DFT results

compound; symmetry; system; functional; remark; result
reaction Ti(N(CH3)2)2Cp(NH)* → Ti(N(CH3)2)2CpN* + H* on N/Ti-terminated TiN(100); -; -; rev-vdW-DF2; this method puts whole depositions too far uphill; reaction energy at infinite separation of the adsorbed species 0.83 eV
the reaction Al(Me-amd)(CH3)2* → Al(CH3)2* + Me-amd* on Ni(111); -; Me-amd: N,N'-dimethylacetamidinate; r²SCAN+rVV10//rev-vdW-DF2; the same calculation in rev-vdW-DF2 missed its lab check; "activation barrier relative to the adsorbed reactant 0.36 eV; transition-state level on the energy profile, with the gas-phase reactant as zero -1.74 eV"
La3AlC; Pm-3m; r2SCAN structure; HSE06 + Boltzmann transport with a constant relaxation time; the same calculation in r2SCAN missed its lab check on Hall coefficients for a constant mean free path; normal Hall coefficient at 295 K (low field, negative for n-type conduction) 10.9 ×10⁻¹⁰ m³/C
amorphous InGaZnO4; -; "Ga atom (bonded to 5 O; 2.33 Å from the defect) at an O vacancy holding two H (charge +2; as one H on metal and a hydroxyl; the missing O was bonded to 1 In and 2 Ga; nearest metals Ga at 1.9 Å, Ga at 2.1 Å, In at 2.3 Å, Zn at 2.9 Å and Zn at 3.1 Å)"; HSE06 on r²SCAN geometries; "such values missed their lab check; a learned potential made the glass; includes a lasting rearrangement of the glass; the sign means little, as η is near 1"; C_Q (e²qQ/h) of ⁷¹Ga -13.9 MHz
a-SiO2 (4.1 OH/nm²); -; "Cl atom (in Cl2Zr; bonded to Zr; one of 2 alike) of the adsorbed product of the step O-H* + O-ZrCl3* → (O)2ZrCl2* + HCl (earlier: ZrCl4 binds at O-H and loses Cl as HCl), at a coverage of 0.69/nm²"; HSE06 ΔSCF on r²SCAN+rVV10 geometries; "not checked against measurements; one small patch, and a learned potential made the glass; the surface is metastable, as it has a lower form; the product may have lower forms"; Cl 2p3/2 XPS chemical shift referenced to the Cl atom bonded to Zr in the free ZrCl4 molecule -0.78 eV
polar orthorhombic ZrO2; -; Zr-site Ru; HSE06; -; "zero-phonon transition energy for electron capture by the q = 0 defect 2.80 eV; reorganization energy for electron capture by the q = 0 defect 0.97 eV; average phonon energy ⟨ħω⟩ for electron trapping at a defect of charge 0 71 meV; lower bound on the electron–phonon coupling strength (Huang–Rhys S) for electron capture at defect charge 0 13.6; classical electron capture barrier ΔE_b (initial charge 0) 0.87 eV; PL band maximum ħω_max for radiative capture of a CBM electron in charge state 0 1.84 eV"
BeO; P63mc; I1 stacking fault on (0001), under 2% tensile biaxial strain in the plane, repeated every 50 Å; TASK on r²SCAN geometries; not checked against measurements; "theoretical bandgap narrowing 0.039 eV; ΔE_VBM (E_VBM minus that of the perfect crystal) 0.012 eV; conduction band offset relative to the perfect crystal (positive upward) -0.026 eV"
gaseous Rh(hfac)(C2H4); -; name: (ethylene)(hexafluoroacetylacetonato)rhodium; binary-encounter-Bethe (BEB) theory on Hartree-Fock orbitals with an ωB97M-V threshold; "not checked against measurements; Hartree-Fock's electronic state may differ from DFT's"; "70 eV total electron ionisation (EI) cross-section 24.8 Å²; 100 eV total electron ionisation (EI) cross-section 25.8 Å²; 200 eV total electron ionisation (EI) cross-section 22.6 Å²; 500 eV total electron ionisation (EI) cross-section 14.4 Å²; 1000 eV total electron ionisation (EI) cross-section 9.07 Å²"
an adatom of Pt on free-standing monolayer arsenene (buckled honeycomb); -; -; r²SCAN+rVV10+SOC; "the same atoms are lower as another defect; such values missed their lab check"; "acceptor ionization energy (0/1-) 1.38 eV; (0/1-) CTL below the CBM 0.42 eV; position of the 0/-1 defect transition level relative to E_vac -4.17 eV"
gas-phase reaction W(iPr)F5 → WF5 + iPr; -; -; a collision-limit estimate on CCSD(T)//PBE0-D3(BJ); not checked against measurements; "upper limit of log10 k∞ (k∞ in s⁻¹) at 200 °C -0.1; upper limit of log10 k∞ (k∞ in s⁻¹) at 300 °C 3.5; upper limit of log10 k∞ (k∞ in s⁻¹) at 400 °C 5.9"
β-Si3N4(0001) precovered with 6.0 F nm⁻² and 6.0 NH nm⁻², with a further 0.7 HF nm⁻² adsorbed; -; reaction HF(g) → HF(surface, split or whole), surface area of 1.50 nm² per cell; RPBE//r²SCAN+rVV10; not checked against measurements; coverage-averaged reaction energy, 0 → this coverage -0.03 eV
polar orthorhombic (Pca21) ZrO2 with Y on 6.25% of the cation sites, Sc on 6.25% of the cation sites and compensating vacancies on 3.12% of the O sites; -; stress-free, one quasi-random Zr28Y2Sc2O62 cell; r²SCAN+rVV10; a more distorted form of the stress-free polar phase is lower; "cell volume normalised by the number of cation sites 34.20 Å³; average anion off-centering along the polar direction, relative to the fluorite sites 0.239 angstrom"
clean Ru(0001) surface; -; "HfCl4 adsorbed on a full inhibitor layer of trimethylamine (bound by NMe3 → C3H8N* + ½ H2; 3.2 per nm²), A = 1.57 nm² per cell"; r²SCAN+rVV10; it binds more strongly between the inhibitors; "shortest distance from the molecule's Hf to an inhibitor's H 3.32 angstrom; vertical distance of the precursor's Hf above the undisturbed layer's highest heavy atom 3.0 angstrom; Bader charge of the adsorbate -0.09 e"
missing O atom near the interface of amorphous Al2O3 with amorphous InGa3Zn2O8; -; site in the amorphous InGa3Zn2O8 film, 0.8 Å off interface 2, bonds to 1 aluminum and 2 gallium; HSE06; one site in one model; "net spin moment, q = +2 0.00 Bohr magnetons; d(Ga–Ga), shortest across the vacancy in the +2 charge state 3.34 angstrom"
gaseous MoOF3; -; -; PBE0-D3(BJ); -; "dipole moment μ 1.32 D; HOMO energy -7.37 eV; theoretical HOMO–LUMO energy gap 3.67 eV; vibrational zero-point energy 23.7 kJ mol⁻¹; entropy S°(T) at T = 298 K 350 J/(mol K)"
intermediate state of parallel-stacked bilayer InSe midway between the AbbA BccB and AbbA CaaC configurations; -; at 1 GPa vertical pressure, sites listed from the bottom up, capitals for anions; HSE06-D3(BJ) on r²SCAN+rVV10 geometries; "not checked against measurements; sensitive to the layer spacing, which this method didn't relax"; energy (enthalpy) relative to AbbA BccB stacking 40.57 meV per unit cell